Computed values

| Formula | Case | Theory | Remark | Result |
|---|---|---|---|---|
| *CH3CO → *CH3C + *O over Co(0001) | - | harmonic transition-state theory on rev-vdW-DF2 | this method missed its lab check on barriers | log10 of the forward rate constant in s⁻¹ (200 °C) 6.2; log10 of the forward rate constant in s⁻¹ (300 °C) 7.3; log10 of the forward rate constant in s⁻¹ (400 °C) 8.1; log10 of the backward rate constant in s⁻¹ (300 °C, per site at unit coverages) 0.4 |
| *CH3CC → *CH2CC + *H over Cu(111) | - | harmonic transition-state theory on RPBE//rev-vdW-DF2 | - | log10 of the forward rate constant in s⁻¹ (200 °C) -4.3; log10 of the forward rate constant in s⁻¹ (300 °C) -1.4; log10 of the forward rate constant in s⁻¹ (400 °C) 0.6; log10 of the backward rate constant in s⁻¹ (300 °C, per site at unit coverages) 7.4 |
| cyclo[CCHCHCHCHCH]* → cyclo[CCCHCHCHCH]* + H* on Mo(321) | - | harmonic transition-state theory on r2SCAN+rVV10//rev-vdW-DF2 | the same calculation in rev-vdW-DF2 missed its lab check on barriers | log10 of the forward rate constant in s⁻¹ (200 °C) 8.9; log10 of the forward rate constant in s⁻¹ (300 °C) 9.7; log10 of the forward rate constant in s⁻¹ (400 °C) 10.3; log10 of the backward rate constant in s⁻¹ (300 °C, per site at unit coverages) 2.6 |
| loss of one H atom from adsorbed Mo(OH) to the surface, forming MoO* and H*, on Si-terminated Mo5Si3(110) | - | harmonic transition-state theory on optB88-vdW//rev-vdW-DF2 | the same calculation in rev-vdW-DF2 missed its lab check on barriers; the barrier may be too low, as DFT didn't follow the whole path | log10 of the forward rate constant in s⁻¹ (200 °C) 1.9; log10 of the forward rate constant in s⁻¹ (300 °C) 3.7; log10 of the forward rate constant in s⁻¹ (400 °C) 5.0; log10 of the backward rate constant in s⁻¹ (300 °C, per site at unit coverages) 1.4 |
| reaction Mo(NH3)(Cp)* → Mo(NH3)* + (Cp)* on Mo/N-terminated β-Mo2N(001) | - | harmonic transition-state theory on r2SCAN+rVV10//rev-vdW-DF2 | the same calculation in rev-vdW-DF2 missed its lab check on barriers; DFT didn't follow the whole path | log10 of the forward rate constant in s⁻¹ (200 °C) 3.2; log10 of the forward rate constant in s⁻¹ (300 °C) 4.9; log10 of the forward rate constant in s⁻¹ (400 °C) 6.0; log10 of the backward rate constant in s⁻¹ (300 °C, per site at unit coverages) 4.1 |
| the reaction PF3* → PF2* + F* on Al-terminated RuAl(100) | - | harmonic transition-state theory on rev-vdW-DF2 | this method missed its lab check on barriers; an adsorbate has partly split; the saddle has no imaginary mode on a rigid slab | log10 of the forward rate constant in s⁻¹ (200 °C) 12.0; log10 of the forward rate constant in s⁻¹ (300 °C) 12.0; log10 of the forward rate constant in s⁻¹ (400 °C) 12.1 |
| CNH2* → CNH* + H* on the Si-terminated tetragonal MoSi2(112) surface | - | harmonic transition-state theory on RPBE//rev-vdW-DF2 | - | log10 of the forward rate constant in s⁻¹ (200 °C) 1.9; log10 of the forward rate constant in s⁻¹ (300 °C) 3.8; log10 of the forward rate constant in s⁻¹ (400 °C) 5.2; log10 of the backward rate constant in s⁻¹ (300 °C, per site at unit coverages) 3.8 |
| CH3CH2OH* dissociation to CH3CH2O* and H* on the Ru(0001) surface at a Cp precoverage of 1.9 nm⁻² | simulation cell of 1.59 nm² in the surface plane | harmonic transition-state theory on rev-vdW-DF2 | this method missed its lab check on clean surfaces' barriers | log10 of the forward rate constant in s⁻¹ (200 °C) 9.6; log10 of the forward rate constant in s⁻¹ (300 °C) 10.2; log10 of the forward rate constant in s⁻¹ (400 °C) 10.6; log10 of the backward rate constant in s⁻¹ (300 °C, per site at unit coverages) 3.5 |